Calculated properties

crystal; space group; system; functional; result
Bi2VSbO8; I-4, no. 82; -; MACE-MPA-0+D3(BJ) (machine-learned potential); highest zone-centre vibration of the computed cell 753.0 cm⁻¹
TlAsS2; P-1, no. 2; ultrathin sheet, 1-layer-thick film; r²SCAN+rVV10; cleavage energy 0.4 J/m2
MgLa2Cu2; P4/mbm; neutral Cu vacancy, 30-atom cell; r2SCAN; density of states within about 0.4 eV of the Fermi level 0.859 states/eV per atom
ZrNi4Ga; F-43m; -; LDA; density of states within about 0.4 eV of the Fermi level 0.825 states/eV per atom